{"formula": "Cd1 Ge1 In2 O6", "sg": "#187", "case": "at p = 10 GPa", "xc": "r²SCAN", "lattice parameter a [Å]": 3.454, "lattice constant c [Å]": 11.90, "mass density [g/cm^3]": 6.896, "nearest-neighbor distance averaged over all atoms [Å]": 1.964, "shortest Cd–neighbor distance in the first coordination shell [Å]": 1.994, "distance from Cd to its farthest first-shell neighbor [Å]": 1.994}